Calculated properties

ordered Cd0.5Hg0.5S0.5Se0.5 [P3m1], uniaxial strain ∥ [11-20]: +1.5% by GGA-PBE → E_strain 0.722 meV atom⁻¹, stress along the uniaxial loading direction (positive for tension) 0.602 GPa
ordered Ge0.5Si0.5O2 [C2221], uniaxial strain ∥ [001]: +1% by GGA-PBEsol → E_strain 0.168 meV atom⁻¹, stress along the uniaxial loading direction (positive for tension) 0.410 GPa
ordered W0.5Mo0.5SeTe [P-6m2], (0001) biaxial strain, ε = +1.5% by r²SCAN+D3(BJ) → E_strain 5.788 meV atom⁻¹, ⟨σ∥⟩ (tension positive) 2.738 GPa
ordered BaTi0.5Zr0.5O3 [P4/mmm], uniaxial strain ∥ [100]: +1% by GGA-PBEsol → E_strain 1.005 meV atom⁻¹, stress along the uniaxial loading direction (positive for tension) 2.588 GPa
CsLiH4SO5 [Cm], -3% biaxial strain in the (001) plane by GGA-PBE → E_strain 4.374 meV atom⁻¹, ⟨σ∥⟩ (tension positive) -1.565 GPa
Mo2Fe [Fmmm], uniaxial strain ∥ [001]: +3%, transverse dimensions constant by EAM (force field) → E_strain 12.41 meV atom⁻¹, stress along the uniaxial loading direction (positive for tension) 8.966 GPa
La2AlNiO6 [P4/mmm], (001) biaxial strain, ε = -1% by SevenNet-0 (machine-learned potential) → E_strain 2.221 meV atom⁻¹, ⟨σ∥⟩ (tension positive) -3.173 GPa
Na2PtH6 [Fm-3m], (001) biaxial strain, ε = +2% by rVV10 → E_strain 1.119 meV atom⁻¹, ⟨σ∥⟩ (tension positive) 0.944 GPa
rock-salt SnSe [Fm-3m], +1.6% biaxial strain in the (001) plane, other dimensions held by GGA-PBE → E_strain 5.836 meV atom⁻¹, ⟨σ∥⟩ (tension positive) 1.917 GPa
MoRu [P-6m2], -3.6% biaxial (0001) strain at constant perpendicular cell length by MACE-MPA-0 (machine-learned potential) → E_strain 87.51 meV atom⁻¹, ⟨σ∥⟩ (tension positive) -30.27 GPa
TaW [Cmmm], uniaxial strain ∥ [100]: -1.5% by EAM (force field) → E_strain 2.746 meV atom⁻¹, stress along the uniaxial loading direction (positive for tension) -3.494 GPa
ordered Na0.5Li0.5I3O8 [P-4], (100) biaxial strain, ε = +0.8% by PET-OMat-S (machine-learned potential) (remark: doubtful: the cells may differ in a second way, such as a distortion that only some of them made, so their differences needn't come from the stated change) → E_strain -1.116 meV atom⁻¹, ⟨σ∥⟩ (tension positive) 0.042 GPa
HfIr3Rh3As4 [Amm2], (100) biaxial strain, ε = +1% by MACE-MPA-0 (machine-learned potential) → E_strain 1.571 meV atom⁻¹, ⟨σ∥⟩ (tension positive) 1.528 GPa
ordered In0.4Ga0.6P0.4As0.6 [Imm2], uniaxial strain ∥ [001]: -1.5% by CHGNet 0.3.0 (machine-learned potential) → E_strain 0.376 meV atom⁻¹, stress along the uniaxial loading direction (positive for tension) -0.291 GPa
ordered MnS0.5Te0.5 [P21/m], uniaxial strain ∥ [001]: -0.8% by SevenNet-0 (machine-learned potential) → E_strain 0.242 meV atom⁻¹, stress along the uniaxial loading direction (positive for tension) -0.481 GPa
ordered In0.25Ga0.25Al0.5P [Pm], +4.5% [001]/[100] shear strain by GGA-PBE → E_strain 4.936 meV atom⁻¹, τ_shear 1.587 GPa